First-principles data

Within r2SCAN+rVV10, a gain peak (mostly the umbrella of CH3 bonded to Si) in the infrared difference spectrum (after less before, reacting groups only, field normal to the surface, 20 cm-1 line width) of the step SiH3CH3(g) → SiH2CH3* + H* (at neighbouring atoms of two dimers in one row (bare Si and bare Ge)) on clean, 2×1-reconstructed (001) face of silicon (2.4 nm² cell) (remark: not checked against measurements; the product may have lower forms) is found to have an infrared intensity gained (per cell, as that of one line of the same height) of 2.1 km/mol.
A gain peak (mostly the O-H stretch of hydrogen-bonded OH bonded to Ga and In) in the infrared difference spectrum (after less before, reacting groups only, field normal to the surface, 20 cm-1 line width) of the step O-ZrCl3* + H2O → O-ZrCl2(OH)* + HCl (earlier: ZrCl4 binds at O-H and loses Cl as HCl) on amorphous InGaZnO$_{4}$ slab bearing 6.9 OH per square nanometer of surface (1.2 nm² cell) was studied in r2SCAN+rVV10 (remark: not checked against measurements; one small patch, and a learned potential made the glass; other bonds also changed, which the equation doesn't show; the product may have lower forms), where its infrared intensity gained (per cell, as that of one line of the same height) equals 16 km/mol.
A gain peak (mostly the rock of CH3 bonded to C) in the infrared difference spectrum (after less before, reacting groups only, field normal to the surface, 20 cm-1 line width) of the step O-H* + SiMe3(OEt) → O-SiMe2(OEt)* + CH4 on α-cristobalite SiO2(101) with 4.9 single silanols per nm² (1.6 nm² cell) was studied in r2SCAN+rVV10 (remark: not checked against measurements; the product may have lower forms), where its infrared intensity gained (per cell, as that of one line of the same height) equals 3.2 km/mol.
Within r2SCAN+rVV10, a gain peak (mostly the Si-O stretch of O bonded to Al and Si) in the infrared difference spectrum (after less before, reacting groups only, field normal to the surface, 20 cm-1 line width) of the step O-H* + SiMe3(NMe2) → O-SiMe3* + HNMe2 on AlN(10-10), with one OH on each top Al and one H on each top N (0.9 nm² cell) (remark: not checked against measurements; the product may have lower forms) is found to have an infrared intensity gained (per cell, as that of one line of the same height) of 240 km/mol.
Within r2SCAN+rVV10, a gain peak (mostly the antisymmetric stretch of H bonded to B and Ge) in the infrared difference spectrum (after less before, reacting groups only, field normal to the surface, 20 cm-1 line width) of the step B2H6(g) → BH3* + BH3(g) (at two bonded surface atoms (bare Ge and bare Ge)) on otherwise H-covered Ge(110) (1.4 nm² cell) (remark: not checked against measurements; the product may have lower forms) is found to have an infrared intensity gained (per cell, as that of one line of the same height) of 26 km/mol.
Within r2SCAN+rVV10, a gain peak (mostly the antisymmetric deformation of CH3 bonded to Pt) in the infrared difference spectrum (after less before, reacting groups only, field normal to the surface, 20 cm-1 line width) of the step Pt(MeCp)Me3 → Pt(MeCp)Me2* + Me* on Ru(0001)-(2×2)-O (hcp hollow, 1/4 ML) (1.0 nm² cell) (remark: not checked against measurements; the product may have lower forms) is found to have an infrared intensity gained (per cell, as that of one line of the same height) of 2.5 km/mol.
A gain peak (mostly the symmetric C-H stretch of CH2 bonded to two C) in the infrared difference spectrum (after less before, reacting groups only, field normal to the surface, 20 cm-1 line width) of the step O-H* + Si(nPr)Cl3 → O-Si(nPr)Cl2* + HCl on hydroxylated monoclinic HfO$_{2}$(-111) with terminal and bridging OH densities of 2.3 and 2.3 nm⁻² respectively (1.3 nm² cell) was studied in r2SCAN+rVV10 (remark: not checked against measurements; the product may have lower forms), where its infrared intensity gained (per cell, as that of one line of the same height) equals 37 km/mol.